DFT results

At the HSE06 hybrid DFT level, As on Ga's site next to B on Ga's site in zinc-blende GaAs (F-43m) (charge +1, spin 1/2, about Cs symmetry, nucleus: Ga with 4 As at 2.45 to 2.46 Å, 10.52 Å from the atom with the most spin) (remark: the isotropic part lacks core polarization) shows a ⁶⁹Ga A-tensor eigenvalue of least magnitude of 44.8 MHz, an intermediate-magnitude principal value of the ⁶⁹Ga hyperfine tensor of 45.2 MHz and a ⁶⁹Ga principal hyperfine coupling constant (largest in magnitude) of 51.0 MHz.
At the HSE06 hybrid DFT level, B_Ga–Zn_Ga in wurtzite GaN (charge 0, spin 1/2, about C1 symmetry, nucleus: Ga with 4 N at 1.92 to 1.94 Å, 1.93 Å from the atom with the most spin) (remark: the isotropic part lacks core polarization) shows a ⁶⁹Ga A-tensor eigenvalue of least magnitude of -104 MHz, an intermediate-magnitude principal value of the ⁶⁹Ga hyperfine tensor of -104 MHz and a ⁶⁹Ga principal hyperfine coupling constant (largest in magnitude) of -107 MHz.
According to HSE06 hybrid DFT, Be_Ga in beta-Ga₂O₃ (No. 12) (charge 0, spin 1/2, on the Ga site with 4 O at a mean 1.84 Å, about Cs symmetry, nucleus: Ga with 6 O at 1.92 to 2.09 Å, 2.09 Å from the atom with the most spin, mean of 2 alike) (remark: the isotropic part lacks core polarization) has a ⁶⁹Ga A-tensor eigenvalue of least magnitude of -49.9 MHz, an intermediate-magnitude principal value of the ⁶⁹Ga hyperfine tensor of -50.2 MHz and a ⁶⁹Ga principal hyperfine coupling constant (largest in magnitude) of -52.7 MHz.